Calculated properties

Crystal & Case & Functional & Remark & Result \\
\hline
bare MgO (100) substrate & W atom (bonded to 4 N, and to O of the surface) of intact adsorbed W(NtBu)2(NMe2)2, coverage 0.57 per nm² & r2SCAN ΔSCF on r2SCAN+rVV10 geometries & its lab check passed, but had no case like this; its calibration, in a metal, may not carry over; less sure for a transition metal in a compound & W 4f7/2 binding energy (referenced to the vacuum level of the adsorbate-free surface, calibrated to one measured line) 37.94 eV \\
orthorhombic-phase Hf0.5Zr0.5O2 layer contacted on both sides by tungsten (001) & W atom (bonded to 1 H at 1.79 Å, 1 O at 2.27 Å and 7 W at 2.64 to 3.28 Å; bonded to the added H; in the electrode's outer plane that the polarization points towards) at interstitial H (1.4 Å outside the electrode's outer plane that the polarization points towards) in a stack & LAK ΔSCF on r2SCAN geometries & atoms' shifts narrowly missed their lab check; one small model of the interface & W 4f7/2 BE (vs. EF, calibrated to one measured line) 30.84 eV; ΔEB(W 4f) relative to the electrode-interior average without the defect -0.17 eV \\
adsorbate-free W(110) & surface W atom (bonded to 10 W, and to Cl and Sn of the adsorbate; 0.1 Å above the adsorbate-free surface's top heavy atom; one of 2 alike) beside reacted SnCl4 (split into Sn (on W) and 4 × Cl (on W)), coverage 0.88 per nm² & RPBE ΔSCF on r2SCAN+rVV10 geometries & its lab check passed, but had no case like this; other products may be lower & W 4f7/2 core-level binding energy relative to EF (calibrated against one experimental peak) 31.23 eV; EB(W 4f7/2) − EB(substrate W 4f7/2) -0.16 eV \\
adsorbate-free Mo(110) & W atom (in Cl3OW; bonded to O and 3 Cl, and to 2 Mo of the surface) of reacted WOCl4 (split into Cl3OW (on Mo) and Cl (on Mo)), coverage 0.89 per nm² & PBEsol ΔSCF on r2SCAN+rVV10 geometries & its lab check passed, but had no case like this; its calibration, in a metal, may not carry over; other products may be lower; less sure for a transition metal in a compound & W 4f7/2 core-level binding energy relative to EF (calibrated against one experimental peak) 31.98 eV \\
amorphous Al2O3 layer contacted on both sides by W(110) & mean line of the regular W atoms inside the electrode in a stack & PBEsol ΔSCF on r2SCAN geometries & one small model of the interface; the stack has a lower, rebuilt form & W 4f7/2 BE (vs. EF, calibrated to one measured line) 31.14 eV \\
(101)-oriented α-cristobalite SiO2 with a single-silanol surface concentration of 4.9 × 10¹⁴ cm⁻² & W atom (in Cl3HW; bonded to H and 3 Cl, and to 2 O of the surface) of the adsorbed product of the step O-WCl4* + AlHMe2 → O-WHCl3* + AlMe2Cl (earlier: WCl5 binds at O-H and loses Cl as HCl), coverage 0.61 per nm² & r2SCAN ΔSCF on r2SCAN+rVV10 geometries & its lab check passed, but had no case like this; its calibration, in a metal, may not carry over; the product may have lower forms; less sure, as electrons probably drifted into a level that the hole pulls down; about the mean of a spin-split line; less sure for a transition metal in a compound & W 4f7/2 binding energy (referenced to the vacuum level of the adsorbate-free surface, calibrated to one measured line) 40.54 eV \\
hydroxylated α-Al2O3(0001) surface with 15.3 bridging OH groups per nm² & W atom (in Cl3HOW; bonded to O and 3 Cl, and to 3 O of the surface) of the adsorbed product of the step O-WCl4* + H2O → O-WCl3(OH)* + HCl (earlier: WCl5 binds at O-H and loses Cl as HCl), coverage 0.73 per nm² & PBEsol ΔSCF on r2SCAN+rVV10 geometries & its lab check passed, but had no case like this; its calibration, in a metal, may not carry over; the product may have lower forms; about the mean of a spin-split line; less sure for a transition metal in a compound & W 4f7/2 binding energy (referenced to the vacuum level of the adsorbate-free surface, calibrated to one measured line) 38.37 eV \\